DFT results

r²SCAN predicts that LiIrIn4 (space group Cmme) has a total magnetic moment per atom of 0.00 μB per atom. r²SCAN predicts that Li₂O₃(O₂) (space group No. 31) (remark: the magnetic order is undecided) has a total magnetic moment per atom of 0.00 μB per atom. r²SCAN predicts that Sr₃MnBi₂O (space group No. 129) has a total magnetic moment per atom of 0.00 μB per atom. r²SCAN gives ScMn₆Ga₂Ge₄ (space group No. 191) (remark: the magnetic order is undecided) a total magnetic moment per atom of 1.06 μB per atom.